Calculated properties

- HfTiN2S (space group I4mm): PET-OMAD-S (machine-learned potential) formation energy -1.52 eV/atom
- Y2CuGa (space group Fm-3m): HSE06 hybrid DFT formation energy -0.51 eV/atom
- Sr2LuAsO6 (space group C2/m): r2SCAN+D3(BJ)-ATM (remark: doubtful: it includes the strain energy of another functional's geometry) formation energy -2.92 eV/atom
- TlKF2 (space group R-3m): rSCAN (remark: doubtful: it includes the strain energy of another functional's geometry) formation energy -2.36 eV/atom
- TeO2 (space group C2): SevenNet-0 (machine-learned potential) formation energy -1.04 eV/atom; vs measured: TeO2 (P41212): formation enthalpy -321.7 kJ/mol (298 K)
- Heusler HfCo2Sn (space group Fm-3m): RPA@PBEsol (remark: doubtful: it includes the strain energy of another functional's geometry) formation energy -0.39 eV/atom
- Ta2HfB6 (space group P6/mmm): WC formation energy -0.82 eV/atom
- HfVF6 (space group Fm-3m): SCAN (remark: doubtful: it includes the strain energy of another functional's geometry) formation energy -3.74 eV/atom
- Cs2AuCl (space group P4/mmm): r2SCAN meta-GGA formation energy -1.30 eV/atom
- CaMg2Au2 (space group I4/mmm): MS0 formation energy -0.70 eV/atom
- GeSi3C4 (space group P-4m2): SevenNet-0 (machine-learned potential) formation energy -0.12 eV/atom
- KAgTe (space group P-6m2): DFT (PBEsol) formation energy -0.60 eV/atom
- SrPtSb (space group P6_3/mmc): PBEsol+SOC (remark: doubtful: it includes the strain energy of another functional's geometry) formation energy -0.88 eV/atom
- HfAgZnIn (space group P4mm): DFT-LDA formation energy -0.18 eV/atom
- Rh6SnSb (space group Fm-3m): mBEEF formation energy -0.33 eV/atom
- MgPt6Cu (space group Fm-3m): HSE06 hybrid DFT formation energy -0.41 eV/atom
- Sn3NiN (space group Cmcm): PET-OMat-S (machine-learned potential) formation energy 0.22 eV/atom
- Sr2Mg2SiGe (space group P4mm): DFT-LDA formation energy -0.53 eV/atom
- Hf2Pt3 (space group I4/mmm): SCAN+rVV10 formation energy -1.33 eV/atom
- Cu3BiSe4 (space group I-42m): optB88-vdW (remark: doubtful: it includes the strain energy of another functional's geometry) formation energy -0.18 eV/atom
- Ag2Br3Cl (space group Pm): rev-vdW-DF2 formation energy -0.46 eV/atom
- PdPt7Ge2 (space group Cm): HSE06 hybrid DFT formation energy -0.36 eV/atom
- CoTe (space group P6_3/mmc): DFT (PBEsol) (remark: doubtful) formation energy -0.13 eV/atom; vs measured: formation enthalpy -37.6 kJ/mol (NiAs type, 298 K)
- Mg7Sn (space group Fm-3m): DFT-LDA formation energy -0.06 eV/atom